{"formula": "dhcp Au", "case": "initial space group P63/mmc", "xc": "GGA-PBEsol", "remark": "doubtful", "mean Fermi speed [10⁵ m/s]": 12.99, "ΔE vs. FCC [meV/atom]": 1.03}
{"formula": "InAl5As3P3", "sg": "P3m1, No. 156", "xc": "GGA-PBEsol", "mean atomic volume [A^3/atom]": 22}
{"formula": "GaB3As3Sb", "sg": "Cm, No. 8", "xc": "HSE06 hybrid DFT", "formation enthalpy [eV/atom]": 0.2}
{"formula": "AgH4MoNSe4", "sg": "I-4, No. 82", "xc": "MS2", "remark": "doubtful: it includes the strain energy of another functional's geometry", "formation enthalpy [eV/atom]": -0.3}
{"formula": "BaMnSO", "sg": "P2_1/m, No. 11", "case": "+2% biaxial strain parallel to (010)", "xc": "PET-OMat-S (machine-learned potential)", "Γ-point frequency of the computational cell's topmost phonon branch [1/cm]": 590.1, "E(ε) − E(0) [meV/atom]": 6.557, "mean in-plane stress σ_∥ (positive = tensile) [GPa]": 2.323}
{"formula": "BaBi2S3O3", "sg": "Cm, No. 8", "xc": "r2SCAN+D3(BJ)", "remark": "doubtful: it includes the strain energy of another functional's geometry", "formation enthalpy [eV/atom]": -1.0}
{"formula": "LaRhH6", "sg": "R-3m, No. 166", "xc": "TASK", "direction-averaged hole mass m_h (harmonic mean) [m0]": 0.434}
{"formula": "V4Cr", "sg": "R-3m, No. 166", "case": "12 GPa", "xc": "BEEF-vdW", "mean atomic volume [A^3/atom]": 12}